Computed values

amorphous In-Ga oxide (In:Ga = 1:2), O atom (bonded to 1 In and 2 Ga at 1.88 to 2.18 Å), defect-free, quenched sample 4
functional: LAK on r2SCAN geometries
remark: such values missed their lab check; a learned potential made the glass
¹⁷O quadrupolar coupling constant C_Q: 5.29 MHz

vapor-phase exchange reaction [Hf(N(CH3)2)4] + SiH(CH3)3 → [HfH(N(CH3)2)3] + Si(CH3)3(N(CH3)2)
functional: ωB97X-D3(BJ)
d(Hf-N) for the reacting bond of reactant 1: 2.05 Å
Mayer bond order of the first reactant's reacting hafnium–nitrogen bond: 1.04
Hirshfeld charge of Hf in the first reactant: 0.70 e
r(Si-H) for the reacting bond of reactant 2: 1.49 Å
BO_Mayer(Si–H) of the reacting bond in reactant 2: 0.94
Hirshfeld charge at the Si center of the second reactant: 0.36 e

low quartz (SiO2), complex formed by As replacing Si and Sn replacing Si (As_{Si}–Sn_{Si}), charge 0, spin 1/2, about C1 symmetry, nucleus: As with 4 O at 1.74 to 1.83 Å, part of the defect and with the most spin
functional: PBEsol on HSE06 geometries
remark: this charge is never the stable one; the isotropic part lacks core polarization; in a test radical the isotropic part was over 25% off the all-electron value
A_iso(⁷⁵As): 3896 MHz
axial hyperfine interaction parameter b for ⁷⁵As (where A∥ = a + 2b): 78.3 MHz

amorphous Ga-Zn oxide (Ga:Zn = 1:1), O atom (bonded to 2 Ga and 1 Zn; 3.77 Å from the defect) at an O vacancy (charge 0; the missing O was bonded to 1 Ga and 2 Zn; nearest metals Ga at 1.5 Å, Zn at 1.8 Å, Zn at 2.1 Å, Ga at 2.8 Å and Ga at 3.3 Å)
functional: LAK on r2SCAN geometries
remark: such values missed their lab check; a learned potential made the glass
¹⁷O quadrupolar coupling constant C_Q: 4.38 MHz

H-covered Si(001)-2×1 with rebonded SB steps, reaction Ge2H6(g) + H* → GeH3* + GeH4(g) (exchange with a surface group; the molecule's Ge atom gives one of its own H atoms to the leaving group, and takes the surface's) at a surface Si atom that is rebonded to a step, 4.73 nm² cell
functional: transition-state theory on HSE06-D3(BJ)//r2SCAN+rVV10
remark: not checked against measurements
log10 k_ads→TS (k in s⁻¹) at 800 °C: 6.2
log10 k_ads→TS (k in s⁻¹) at 1000 °C: 7.4

gas-phase reaction Ni(acac)2 + SiH2I2 → Ni(acac)I + SiH2IOC(CH3)(CHC(CH3)(O)), acac: acetylacetonate
functional: transition-state theory with Eckart tunneling on PBE0-D3(BJ)//ωB97X-D3(BJ)
remark: not checked against measurements; a ground state's spin is unsure; overstated, as the saddle lies below the reactants
log10 k_HPL at 100 °C (k in cm³/molecule/s): -18.7
log10 k_HPL at 200 °C (k in cm³/molecule/s): -18.3
log10 k_HPL at 300 °C (k in cm³/molecule/s): -18.1
log10 k_HPL at 400 °C (k in cm³/molecule/s): -17.9

bare θ-TaN(0001), ending in Ta, surface Ta atom (bonded to 3 N, and to Cl and Mo of the adsorbate; level with the adsorbate-free surface's top heavy atom) beside reacted MoCl5 (split into Cl2Mo (on Ta) and 3 × Cl (on Ta)), surface coverage 1.12 nm⁻²
functional: PBEsol ΔSCF on r2SCAN+rVV10 geometries
remark: its lab check passed, but had no case like this; the surface is metastable, as it has a lower form; other products may be lower
Ta 4f7/2 BE shift from the substrate signal: -0.79 eV

CuInP2S6-type monolayer of CuGaP2S6 at the transition state of uniform polarization reversal, taken dipole up, perpendicular applied field D/ε0, positive when pointing up, clamped-ion
functional: LDA
remark: not checked against measurements
energy relative to its polar form at 2 V/nm: 180.17 meV per 10-atom cell

In-Ga-Zn oxide (amorphous, 3:1:1 metal atomic ratio), Ga atom (with a share of the trapped electrons; neighbours O at 1.84, 1.87 and 1.87 Å; nearest metal In at 2.60 Å; 3.5 Å from the defect) at an O vacancy holding one H (charge -1; as H on metal; the missing O was bonded to 4 In; nearest metals In at 2.2 Å, In at 2.3 Å, In at 2.5 Å, In at 2.6 Å and Ga at 3.5 Å)
functional: HSE06 on r2SCAN geometries
remark: such values missed their lab check; a learned potential made the glass; it may ionize in a larger cell; metals trap two of the electrons, and in HSE06 such forms are almost never as stable as charge +1; the sign means little, as η is near 1
⁷¹Ga quadrupolar coupling constant C_Q: -18.0 MHz
quadrupole asymmetry parameter η: 0.96

non-crystalline In-Zn oxide of metal composition In:Zn = 1:1, O atom (bonded to 3 In and 1 Zn; to 4 In and 1 Zn without the defect; 2.73 Å from the defect) at an O vacancy (charge +2; the missing O was bonded to 4 In; nearest metals In at 2.2 Å, In at 2.3 Å, In at 2.4 Å, In at 2.8 Å and Zn at 3.2 Å)
functional: r2SCAN
remark: such values missed their lab check; a learned potential made the glass
¹⁷O quadrupolar coupling constant C_Q: -2.90 MHz
quadrupole asymmetry parameter η: 0.53

diffusion of ruthenium in bulk copper
functional: RPBE
remark: the same calculation in r2SCAN missed its lab check
diffusion barrier of the Ru_CuV_Cu pair: 1.22 eV

amorphous Ga-Zn oxide (Ga:Zn = 2:1), Zn atom (bonded to 3 O; to 4 O without the defect; 1.66 Å from the defect) at an O vacancy (charge 0; the missing O was bonded to 2 Ga and 1 Zn; nearest metals Ga at 1.4 Å, Zn at 1.7 Å, Ga at 1.8 Å, Zn at 3.3 Å and Ga at 3.5 Å)
functional: r2SCAN
remark: such values missed their lab check; a learned potential made the glass
⁶⁷Zn quadrupolar coupling constant C_Q: 14.2 MHz
quadrupole asymmetry parameter η: 0.87